Calculated properties

Calculations on an O atom (bonded to 2 In and 1 Ga; 2.63 Å from the defect) at an O vacancy holding two H (charge +2; as one H on metal and a hydroxyl; the missing O was bonded to 2 In and 2 Ga; nearest metals Ga at 2.0 Å, In at 2.3 Å, Ga at 2.3 Å, In at 3.0 Å and In at 3.3 Å) in amorphous InGaO_x (In/Ga = 1/1) with DFT (r2SCAN) (remark: such values missed their lab check; a learned potential made the glass) yield a ¹⁷O quadrupolar coupling constant C_Q of 6.00 MHz and an EFG asymmetry parameter η of 0.56.
With PBEsol on rescaled r²SCAN geometries, we obtain for a free-standing 1.5 nm thick (100) film of Nb3Al [Pm-3n] (11 atomic layers, both faces Al/Nb-terminated, 300 K, current along the more conductive in-plane <100> axis) (remark: not checked against measurements; functionals differ widely on its moments) a width-normalized ballistic conductance of 7.73 G₀/nm, a ballistic conductance per unit cross-sectional area of 0.404 ×10¹⁵ S/m², a per-area ballistic conductance ratio (G/A)/(G/A)_bulk of 0.417 and a ratio of electrical conductivity to that of the bulk for a common constant relaxation time of 0.226.
Calculations on a hexagonal wurtzite Al0.67Sc0.33N(0001) slab between the Ti-terminated (111) surfaces of two TiN electrodes shorted together (8 cation planes thick, ordered alloy with zigzag chains of the rarer cation, rock-salt TiN strained to fit the film, abrupt single-domain model, polarized from bottom to top, with one N vacancy in the layer of cation plane 4 from the bottom, one per 55 Å², neutral cell, planes counted from the interface that the polarization points away from) with r²SCAN+rVV10 (remark: not checked against measurements; the electrode is strained by up to 5.6%) yield an electronic density of states D(EF) in cation layer 1 of 0.050 per eV per cation, an electronic density of states D(EF) in cation layer 2 of 0.012 per eV per cation, an electronic density of states D(EF) in cation layer 3 of 0.0028 per eV per cation, an electronic density of states D(EF) in cation layer 4 of 0.00099 per eV per cation, an electronic density of states D(EF) in cation layer 5 of 0.00027 per eV per cation and an electronic density of states D(EF) in cation layer 6 of 0.00086 per eV per cation.
Calculations on Sc on Hf's site next to Si on Hf's site in monoclinic HfO2 [P21/c] (in its lowest form at each charge) with hybrid DFT (HSE06) (remark: the supercell may bias an open shell's anisotropy; not checked against measurements) yield a lowest principal value of the defect elastic dipole, q = -2, Fermi energy at the valence-band maximum (expansion positive) of -0.8 eV, an intermediate principal double-force moment of the defect (elastic dipole, positive = expansive), charge -2, Fermi level at the top of the valence band of 3.0 eV and a largest principal value of the elastic dipole tensor in charge state -2 with the Fermi level at the VBM (positive for lattice expansion) of 12.0 eV.
Calculations on a pair made of F at the O position and F at the O position in ordered Hf0.5Zr0.5O2 [Pc] (polar orthorhombic phase, Hf and Zr in alternate (001) planes, charge -1, spin 1/2, on the O site with 1 Hf and 2 Zr at a mean 2.11 Å and the O site with 1 Hf and 2 Zr at a mean 2.11 Å, about C1 symmetry, nucleus: Hf with 7 O at 2.04 to 2.26 Å, 5.79 Å from the atom with the most spin) with r²SCAN on HSE06 geometries (remark: this charge is never the stable one) yield a net spin within the atom's Voronoi cell of 0.007 electrons.
Calculations on the reaction N-SiHCl2* + H → N-SiCl2* + H2 (hydrogen abstraction by a radical; following N-H* + SiHCl3 → N-SiHCl2* + HCl; the grafted Si is bonded to one NH of the surface) on NH2/NH-terminated β-Si3N4(0001) (6.0 and 6.0 nm⁻², respectively) (periodic cell with a 1.50 nm² cross section) with HSE06-D3(BJ)//r²SCAN+rVV10 with a ωB97M-V cluster correction (remark: not checked against measurements) yield an energy of the separated products relative to the separated reactants of -0.51 eV, a ΔE (separated reactants → adsorbed products, before desorption) of -0.56 eV and a desorption energy of the gas-phase product of 0.05 eV.
Calculations on decohesion between adjacent (211) planes in SrO [Fm-3m] (cleavage across an interplanar gap of 1.05 Å, exposing Sr and O atoms on each side) with DFT (r2SCAN) yield a tensile stress across the cleavage plane when rigidly opened by 0.15 Å of 8.83 GPa, a tensile stress across the cleavage plane when rigidly opened by 0.3 Å of 15.0 GPa, a tensile stress across the cleavage plane when rigidly opened by 0.45 Å of 19.2 GPa, a tensile stress across the cleavage plane when rigidly opened by 0.6 Å of 21.6 GPa, a tensile stress across the cleavage plane when rigidly opened by 0.8 Å of 23.0 GPa and a tensile stress across the cleavage plane when rigidly opened by 0.87 Å of 23.1 GPa.
With DFT (r2SCAN), we obtain for ZnTe:As (F-43m, N_As = 5.6×10²⁰ cm⁻³, 3.12% of Te sites) (periodic dopant array, charge state q = 0, cell fixed to the undoped r2SCAN+rVV10 lattice, no SOC) (remark: the same calculation in HSE06 missed its lab check) an optical band gap widening of 0.227 eV, a hole optical effective mass of 0.530 m0 and an unscreened Drude plasma energy of 1.20 eV.
Calculations on La on Si's site in CoSi2 [Fm-3m] with RPBE on r²SCAN geometries (remark: not checked against measurements) yield a solution energy of La relative to bulk La and bulk Si of 3.00 eV.
Calculations on a C atom (in C6H15O6Si; bonded to 2 H, O and C; one of 2 alike) of the adsorbed product of the step O-Si(OEt)3* + O3 → O-Si(OEt)2(OCHMe-OOOH)* (earlier: Si(OEt)4 binds at O-H and loses OEt as EtOH) on α-cristobalite SiO2(101) with 4.9 single silanols per nm² (coverage 0.61 per nm²) with HSE06 ΔSCF on r²SCAN+rVV10 geometries (remark: its lab check passed, but had no case like this; the product may have lower forms) yield a C 1s binding energy (referenced to the vacuum level of the adsorbate-free surface, calibrated to one measured line) of 292.43 eV.
With harmonic transition-state theory on RPBE//rev-vdW-DF2, we obtain for the reaction Hf(NH3)(Cp)* → Hf(NH3)* + (Cp)* on Hf/N-terminated HfN(100) (remark: only an estimate, as no saddle converged) a 200 °C forward rate constant, log10(k/s⁻¹) of -1.9, a 300 °C forward rate constant, log10(k/s⁻¹) of 0.7, a 400 °C forward rate constant, log10(k/s⁻¹) of 2.6 and a log10(k_rev/s⁻¹) at 300 °C, per site at unit coverages of 6.6.
Calculations on the reaction Ni(CH2CHCH2)(Cp)* → Ni(CH2CCH2)(Cp)* + H* on Si-terminated NiSi2(111) precovered with 5.2 CH3 per nm² (simulation cell of 1.15 nm² in the surface plane) with harmonic transition-state theory on RPBE//rev-vdW-DF2 (remark: DFT didn't follow the whole path; may be too fast, as any rise to the separated fragments isn't counted) yield a log10 of the reactive sticking coefficient at 300 °C, neglecting site blocking by the layer of -34.1.
With B2GP-PLYP-D3(BJ)//ωB97X-D3(BJ), we obtain for the gas-phase dissociative ionization e⁻ + La(NMe2)2(OH) → La(NMe2)2 + OH⁺ + 2 e⁻ (remark: not checked against measurements) a thermochemical threshold at 0 K of 18.07 eV.
Calculations on S at the O position in B4 ZnO (charge 0, C3v symmetry, atom: the defect's S, with 4 Zn as neighbours) with DFT (r2SCAN) yield a single-atom spring constant k_max along the stiffest direction with all other atoms clamped of 13.4 eV/Å², a middle eigenvalue of the on-site force-constant matrix with all other atoms held fixed of 13.4 eV/Å² and a smallest eigenvalue of the on-site force-constant matrix with all other atoms held fixed of 13.2 eV/Å².
With transition-state theory on HSE06-D3(BJ)//r²SCAN+rVV10, we obtain for the reaction I* + H* → HI(g) (recombinative desorption) at the two atoms of one dimer (Si-I and Si-H) on otherwise saturated Cl/Si(001)-(2×1) surface (periodic cell with a 2.36 nm² cross section) (remark: r2SCAN+rVV10 missed its lab check on barriers; the products lie above the transition state; the saddle may be that of another motion) a log₁₀(k/s⁻¹) for barrier crossing at 400 °C of -3.9, a log₁₀(k/s⁻¹) for barrier crossing at 600 °C of 0.2, a log₁₀(k/s⁻¹) for barrier crossing at 800 °C of 2.8 and a log₁₀(k/s⁻¹) for barrier crossing at 1000 °C of 4.5.
Calculations on phenol adsorbed on bare monoclinic ZrO2(-111) (coverage 0.75 per nm², intact) with HSE06-D3//r²SCAN+rVV10 (remark: at best metastable, as a reacted form is lower in r2SCAN+rVV10) yield an adsorption energy (negative if bound) of -1.72 eV.
Calculations on subsurface interstitial O under the Si/Ti-terminated Ti5Si3(0001) surface (the most weakly bound atom of an adsorbed layer of 10.4 O atoms/nm² (5 per cell), with the others left on the surface, most stable site 2.15 to 4.3 Å deep) with r²SCAN+rVV10 on rescaled rev-vdW-DF2 geometries (remark: the same calculation in rev-vdW-DF2 missed its lab check on pure metals; the slab may have a lower magnetic state; reference state: metastable, as a structure with one of the layer's atoms under the surface lies lower) yield a relative energy (on-surface oxygen taken as zero) of -2.26 eV.
Calculations on HfO2 + 6.25 at.% Mg (cation basis), orthorhombic Pbca, antipolar, with 3.12% of O sites empty to balance the dopant charge (+2% biaxial strain relative to the polar phase's (111) plane, lowest-energy orientation for this phase, one Hf30Mg2O62 SQS cell) with DFT (r2SCAN) (remark: not checked against measurements) yield a minimum pseudocubic lattice parameter of 5.081 angstrom, a middle pseudocubic lattice parameter of 5.098 angstrom and a longest cell edge in the pseudocubic setting of 5.260 angstrom.
With PBE0-D3(BJ)//ωB97X-D3(BJ), we obtain for the reactant complex of the gas-phase insertion Ti(N(CH3)2)2Cl2 + SiF2 → Ti(N(CH3)2)2(SiClF2)Cl (in the singlet electronic state) (remark: not checked against measurements) a relative enthalpy ΔH at 298 K (isolated reactants taken as zero) of -34.3 kJ mol⁻¹.
Calculations on N_O-H complex near the a-Al2O3/a-In3GaZn2O8 interface (within non-crystalline In3GaZn2O8, 0.1 Å from interface no. 1) with hybrid DFT (HSE06) (remark: one site in one model; this method missed its lab check) yield an isotropic 14N hyperfine splitting constant of the atom bearing the most spin density, in the +1 charge state of 34.5 MHz.
With DFT (r2SCAN), we obtain for an O atom (bonded to 3 In and 1 Zn; 3.51 Å from the defect) at interstitial H (charge -1; as a hydroxyl; nearest metals Zn at 2.3 Å, In at 2.5 Å, Zn at 2.5 Å, Zn at 2.7 Å and In at 3.0 Å) in amorphous InZnO_x (In/Zn = 1/1) (remark: not checked against measurements; a learned potential made the glass; it may ionize in a larger cell; metals trap two of the electrons, and in HSE06 such forms are almost never as stable as charge +1; includes a lasting rearrangement of the glass; without the cell's charged background, about 0.2 eV higher per unit of positive charge; with the core hole its sign may differ) an O 1s XPS binding energy shift (initial-state approximation) referenced to the mean of all O sites in the defect-free film of -0.20 eV and an O 1s binding energy shift in the initial-state approximation, relative to the same atom without the defect of -0.04 eV.
With LC-ωPBE-D3(BJ)/SMD//B3LYP-D4, we obtain for In–N bond cleavage in InF2(H2O)-NHIn(OH)2(H2O) (a cluster model of InN) by OH⁻ in aqueous solution (reactants plus 3 explicit H2O, etchant conc. 1 M, hydrolysis route) (remark: this method missed its lab check; the change with temperature is unreliable; the metal has fewer neighbors than in many solids, so may react far more easily than its film; the metal may hold too few waters; ωB97M-V's barriers on metals are below measured ones; forms with a further bridge, which can be much lower, were left out) a decadic logarithm of the Eyring–Polanyi rate per bond in s⁻¹ at 80 °C with etchant at 1 mol dm⁻³ of 3.0.
Calculations on Al_Cd substitutional defect at a 30° Shockley partial with Cd core in CdTe [F-43m] (Burgers vector 1/6⟨112⟩, line along ⟨110⟩, glide plane (111), core structure: glide set, unreconstructed, one defect per 18.5 Å of line) with DFT (r2SCAN) yield a distance between aluminum and its closest atom in the bulk, charge +1 of 2.66 angstrom and a q_Löwdin(Al), bulk, defect charge +1 of 0.26 e.
With r²SCAN on r²SCAN+rVV10 geometries, we obtain for a surface Pd atom (bonded to 9 Pd, and to O of the adsorbate; 0.1 Å above the adsorbate-free surface's top heavy atom; one of 3 alike) beside adsorbed atomic O on bare (111)-oriented palladium surface (adsorbate coverage of 0.95 per nm²) a ground-state partial charge on Pd from Bader analysis of 0.23 e and a Bader charge on Pd in the core-hole state, including the charge of the hole of 0.33 e.
Calculations on an O atom (bonded to 2 Ga; 3.21 Å from the defect) at an O vacancy (charge +2; the missing O was bonded to 1 In and 2 Ga; nearest metals In at 2.1 Å, Ga at 2.2 Å, Ga at 2.4 Å, Ga at 3.0 Å and Ga at 3.7 Å) in amorphous InGaO_x (In/Ga = 1/2) with HSE06 on r²SCAN geometries (remark: such values missed their lab check; a learned potential made the glass; includes a lasting rearrangement of the glass) yield a ¹⁷O quadrupolar coupling constant C_Q of -6.54 MHz.
Calculations on the chlorine-on-oxygen substitutional defect in amorphous indium-gallium-zinc oxide (In:Ga:Zn molar ratio of 4:2:3) (site: O, original bonds: O–In 2.05 Å, O–In 2.10 Å, O–In 2.11 Å) with DD-PBE0 (remark: a learned potential made the glass; not checked against measurements; one site in one model; includes a lasting rearrangement of the glass) yield a Fermi level, counted upwards from the conduction band minimum, at which the ion takes two electrons and parts into a neutral O vacancy and a distant ion (charge +1) of 0.27 eV.
With LAK ΔSCF on r²SCAN geometries, we obtain for an N atom (bonded to 4 Ti at 1.94 to 2.29 Å and 1 La at 2.40 Å; bonded to the added La; 0.3 Å into the electrode from the electrode's outer plane) at La on Ti's site (0.6 Å outside the electrode's outer plane) in a stack of monoclinic ZrO2(010) sandwiched between TiN(001) electrodes with an excess of 5.5 O atoms/nm² (remark: atoms' shifts narrowly missed their lab check; one small model of the interface) a N 1s core-electron binding energy (CEBE) from the Fermi level, with one-line calibration to experiment of 395.92 eV and a N 1s XPS peak shift on the binding-energy scale, measured from the mean position inside the defect-free electrode of -1.20 eV.
With PW6B95-D3(BJ)//ωB97X-D3(BJ), we obtain for the gas-phase ligand exchange SiH(N(CH3)2)3 + SiH2Cl2 → SiHCl(N(CH3)2)2 + SiH2ClN(CH3)2 (remark: not checked against measurements) an enthalpy of reaction at 298 K of -23.7 kJ mol⁻¹.
Calculations on the band of the Ir-H stretch of IrH bonded to 9 Ir (one mode per cell) at the reacting site before the step C5H5* + H* → CpH (earlier: CpH dissociates at a bond to H) on Ir(111) with no preadsorbed species (lateral cell size 1.0 nm²) with DFT-PBEsol (remark: not checked against measurements) yield a surface-normal component of the infrared intensity per cell of 1.4 km/mol.
Calculations on SiHOC(CH3)(CHC(CH3)(O))(ads) → acac(ads) + SiH(ads) on ScSi(010) with Sc/Si termination (axes c < a < b) (acac: acetylacetonate) with RPBE//rev-vdW-DF2 (remark: not checked against measurements) yield a ΔEr (each adsorbed species calculated separately) of -0.90 eV.
Calculations on the aqueous oxidation of the Si-Ge bond of SiH(OH)2-GeH3 (a cluster model of SiGe) by ClO⁻ (3 further explicit waters, etchant at 1 mol/L, multistep oxidation) with r²SCAN-D4/SMD//B3LYP-D4 (remark: this method missed its lab check) yield a G_rel of the reactant complex (RC) at 25 °C, with the infinitely separated reactants set to zero of 4.3 kJ mol⁻¹, a free energy of the Si–O bond-forming transition state TS1 relative to the isolated reactants at 25 °C of 29.7 kJ mol⁻¹, a ΔG of the adduct intermediate with respect to the separate reactants at 25 °C of 15.1 kJ mol⁻¹, a free energy of the second transition state with respect to the isolated reactants, Ge–O bond making, Si–Ge bond breaking and O–Cl bond breaking, 25 °C of 9.6 kJ mol⁻¹ and a ΔGPC relative to isolated reactants (T = 25 °C) of -439.4 kJ mol⁻¹.
Calculations on a lone Ru adatom on two epitaxial Ti monolayers strained to the in-plane lattice of the underlying Ta(110) with DFT-PBEsol (remark: the added element's arrangement is assumed) yield a nearest-neighbor Ti distance at the lowest-energy site of 2.37 angstrom, a zad − z_top(clean) at the lowest-energy site of 1.30 angstrom and a size of the adatom's Hirshfeld spin moment at its lowest-energy binding site of 0.00 μB.